DFT results

| Compound | Space group | System | Functional | Remark | Relaxed work of separation (both faces together, in the 1×1 cell) [J/m²] | Rigid work of separation (both faces together, unrelaxed) [J/m²] | Peak traction (in rigid separation) [GPa] | Opening at the peak traction [Å] | Rigid work of separation per broken bond [eV] |
|---|---|---|---|---|---|---|---|---|---|
| PbSe (lead selenide) | #225 | mode I cleavage on (100), interlayer spacing 3.09 Å at the cut, mixed Pb/Se termination on both faces | DFT (r2SCAN) | not checked against measurements | 0.493 | 0.603 | 4.43 | 0.45 | 0.36 |